formula, symmetry, case, method, remark, result
wurtzite gallium mononitride, P63mc, "pair made of F on the N site and F on the N site (FN–FN), charge +1, spin 1/2, about C1 symmetry, nucleus: N with 4 Ga at 1.94 to 1.95 Å, 1.95 Å from the atom with the most spin", PBEsol on HSE06 geometries, "this charge is never the stable one; the sign means little, as η is near 1", CQ(¹⁴N) 0.26 MHz
wurtzite aluminium nitride, -, "pair made of interstitial H and Zr on the Al site (H(i)–Zr(Al)), charge -1, spin 1/2, about Cs symmetry, nucleus: N with 3 Al at 1.84 to 1.85 Å and 1 Zr at 2.20 Å, 2.2 Å from the atom with the most spin", r2SCAN on HSE06 geometries, -, CQ(¹⁴N) -0.93 MHz; net spin within the atom's Voronoi cell 0.042 electrons
BN, F-43m, "C on B's site next to C on N's site, charge +1, spin 1/2, about Cs symmetry, nucleus: N with 4 B at 1.53 to 1.58 Å, 2.65 Å from the atom with the most spin", r2SCAN on HSE06 geometries, -, CQ(¹⁴N) 0.39 MHz; net spin within the atom's Voronoi cell 0.029 electrons